First-principles data

transition-state theory on RPBE with r²SCAN+rVV10's prefactor run on a single Fe adatom at an A step (with a square microfacet) of Au(111) (remark: the same calculation in r2SCAN+rVV10 missed its lab check on barriers; the adatom is metastable, as it's lower once it enters or rearranges the surface) finished: rate per path of hopping on the terrace (25 °C) = 2e+10 s⁻¹, rate per path of hopping on the terrace (100 °C) = 5.1e+10 s⁻¹
transition-state theory on RPBE with r²SCAN+rVV10's prefactor run on isolated Fe adatom at the A-type step (square microfacet) of Re(0001) (remark: the same calculation in r2SCAN+rVV10 missed its lab check on barriers) finished: rate per path of hopping on the terrace (25 °C) = 8.9e+07 s⁻¹, rate per path of hopping on the terrace (100 °C) = 7.1e+08 s⁻¹, rate per path of hopping on the terrace (250 °C) = 7.6e+09 s⁻¹, rate per path of hopping on the terrace (400 °C) = 2.8e+10 s⁻¹
transition-state theory on RPBE with r²SCAN+rVV10's prefactor run on one Ag adatom at the triangular-microfaceted B step of the Ir(111) surface (remark: the same calculation in r2SCAN+rVV10 missed its lab check on barriers) finished: rate per path of hopping on the terrace (25 °C) = 4.5e+10 s⁻¹
transition-state theory on r²SCAN+rVV10 run on isolated Nb adatom at the A-type step (square microfacet) of Al(111) (remark: this method missed its lab check on barriers; the adatom is metastable, as it's lower once it enters or rearranges the surface; functionals disagree on its spin) finished: rate per path of hopping on the terrace (25 °C) = 1.4e+10 s⁻¹, rate per path of hopping on the terrace (100 °C) = 4e+10 s⁻¹
transition-state theory on r²SCAN+rVV10 with PBEsol's prefactor run on a single Sb adatom at a close-packed step of Nb(110) (remark: this method missed its lab check on barriers; the program warned about an electronic state; the slab's magnetism may be an artefact) finished: rate per path of hopping on the terrace (25 °C) = 3.8e+06 s⁻¹, rate per path of hopping on the terrace (100 °C) = 5.2e+07 s⁻¹, rate per path of hopping on the terrace (250 °C) = 1e+09 s⁻¹, rate per path of hopping on the terrace (400 °C) = 5.4e+09 s⁻¹
transition-state theory on r²SCAN+rVV10 with PBEsol's prefactor run on Ru monomer at an A step (square microfacet) on Ru(0001), with W at every third edge site (remark: this method missed its lab check on barriers; the slab's magnetism may be an artefact; the added element's arrangement is assumed) finished: rate per path of hopping on the terrace (25 °C) = 7000 s⁻¹, rate per path of hopping on the terrace (100 °C) = 390000 s⁻¹, rate per path of hopping on the terrace (250 °C) = 3.8e+07 s⁻¹, rate per path of hopping on the terrace (400 °C) = 4.8e+08 s⁻¹